Calculated properties

Within LAK on r²SCAN geometries, an O atom (bonded to 2 In, 1 Ga and 1 Zn; to 3 In, 1 Ga and 1 Zn without the defect; 2.33 Å from the defect) at an O vacancy (charge +2; the missing O was bonded to 3 In and 1 Ga; nearest metals Ga at 2.1 Å, In at 2.3 Å, In at 2.4 Å, In at 2.5 Å and Zn at 3.1 Å) in InGaZnO4 with an amorphous structure (remark: such values missed their lab check; a learned potential made the glass; includes a lasting rearrangement of the glass) is found to have a C_Q (e²qQ/h) of ¹⁷O of -1.59 MHz. An O atom (bonded to 2 Ga and 2 Zn; 2.49 Å from the defect) at an O vacancy holding one H (charge +1; as H on metal; the missing O was bonded to 2 Ga and 2 Zn; nearest metals Ga at 1.8 Å, Ga at 2.3 Å, Zn at 2.3 Å, Zn at 2.5 Å and Zn at 3.2 Å) in In-Ga-Zn oxide (amorphous, 1:3:6 metal atomic ratio) was studied in LAK on r²SCAN geometries (remark: such values missed their lab check; a learned potential made the glass), where its C_Q (e²qQ/h) of ¹⁷O equals -2.57 MHz. An O atom (bonded to 3 Ga at 1.91 to 1.93 Å) in Ga2O3 with an amorphous structure (defect-free, quenched sample 4) was studied in LAK on r²SCAN geometries (remark: such values missed their lab check; a learned potential made the glass), where its C_Q (e²qQ/h) of ¹⁷O equals 3.41 MHz.